First-principles data

According to r2SCAN+rVV10, the band of the Si-O stretch of OH bonded to Hf and Si (one mode per cell) at the reacting site after the step O-HfI3* + NH3 → O-HfI2(NH2)* + HI (earlier: HfI4 binds at O-H and loses I as HI) on α-cristobalite SiO2(101) slab bearing 4.9 single silanols (≡Si-OH) per square nanometer of surface (lateral cell size 1.6 nm²) (remark: the product may have lower forms) has a mean length of the stretching bonds of 1.673 Å and a Cartesian force constant between the bond's two atoms (along the bond) of 18.8 eV/Å².